r2SCAN0 gives K₃NbO₄ [Imm2] a calculated lowest direct bandgap of 5.255 eV.
vdW-DF-cx predicts that V2MoRe [F-43m] has a near-Fermi-level density of states (DOS, window half-width ≈ 0.2 eV) of 0.493 states/eV per atom and a ⟨vF⟩ of 5.679 10⁵ m/s.
HSE12 gives Mo₃Au₂ [I4/mmm] a calculated Eg of 0.00 eV.
PBEsol predicts that LiGaC [F4̄3m] has a Poisson's ratio νH in the Hill approximation of 0.131, a vL (polycrystal) of 7.768 km/s, a transverse acoustic velocity vT in polycrystalline form of 5.060 km/s and an elastic-constant Debye temperature TD of 766.6 K.
HSE12 predicts that YHfB₄ [P6/mmm] has a near-Fermi-level density of states (DOS, window half-width ≈ 0.2 eV) of 0.171 states/eV per atom, a Hill shear modulus of 225.4 GPa, a VRH-averaged elastic modulus E of 500.8 GPa, an elastic tensor component C11 of 536.0 GPa, an elastic tensor component C12 of 39.49 GPa and an elastic tensor component C13 of 86.89 GPa.
r²SCAN gives strontium bromide [P4₂/mnm] (using the CaBr₂ cell parameters) a calculated Eg of 5.38 eV.
HSE06 gives K₂PdClBr₃ [Amm2] a calculated Eg of 2.60 eV.
vdW-DF-cx gives zinc-blende CdTe [F-43m] (-2% biaxial strain in the (110) plane) a calculated Eg of 0.54 eV. As measured, unstrained CdTe (F-43m) has a band gap of 1.56 eV (bulk).